Calculated properties

At the DFT-LDA level, Sr7Ba2 in P-3m1 shows a near-Fermi-level density of states (DOS, window half-width ≈ 0.4 eV) of 1.092 states/eV per atom.
According to DFT (PBEsol), Pd substituting for Ni in Pt3NiCuAl3 in R3 (1 in 4) has a substitution energy E_sub of -0.66 eV.
At the r2SCAN meta-GGA level, the (110) surface of Sc8C2N3 in C2/m (11.0 Å slab) shows a work function φ of 3.19 eV.
According to r2SCAN meta-GGA, MgCa4 in P-42_1c has a volume of 39.8 Å³ per atom.